DFT results

Ti5TaC5 (space group P-1), neutral C vacancy (site 2 of 3), 33-atom cell by r2SCAN+rVV10+SOC (remark: doubtful: the average over energy may be far from the value at the Fermi level itself, and can even change the other way) → D(E) averaged from about 0.4 eV below to about 0.4 eV above EF 0.389 states/eV per atom
trigonal Ba₃ScHf₂O₉ (space group P3̄m1, #164), neutral Hf monovacancy (VHf), 30-atom cell, from the pure elements by SCAN+rVV10 (remark: doubtful: it includes the strain energy of another functional's geometry) → energy of formation 19.31 eV
Cd5Hg2S6Se (space group Imm2), Mn substituting for Cd (site 3 of 5), 1 in 10 by r²SCAN → net spin magnetisation per cell 5 μB, maximum spin magnetic moment on a single atom 4.377 μB
NbPd4 (space group I4/m), (100) surface, 6.2 Å film by WC (remark: doubtful: it includes the strain energy of another functional's geometry) → surface energy γ 2.46 J/m2